First-principles data

polar o-phase of ZrO2 (Pca2₁), (001) layer biaxially strained by 0% / r2SCAN+rVV10 / mean Zr charge state from Bader partitioning, positive for electron loss: 2.69 e / mean O charge state from Bader partitioning, positive for electron loss: -1.35 e